DFT results

rev-vdW-DF2 predicts that the decomposition of surface-bound CH2CCHCCH to surface-bound CHCCHCCH and hydrogen adatom on Ir(100) (remark: this method missed its lab check) has an activation barrier relative to the adsorbed reactant of 0.63 eV and a transition-state energy referenced to the vapour-phase reactant of -5.18 eV.
optB88-vdW//rev-vdW-DF2 predicts that CHCCO* → CHC* + CO* on Rh(100) (remark: the same calculation in rev-vdW-DF2 missed its lab check) has an activation barrier relative to the adsorbed reactant of 0.44 eV.